DFT results

Task: estimate the HSE06 result for the Lu-Mg pair (Lu_Hf–Mg_Hf) in monoclinic hafnium dioxide [P21/c] (remark: the host may rearrange around Lu_Hf–Mg_Hf(0)).
Answer: total magnetic moment in charge state 0 1 Bohr magnetons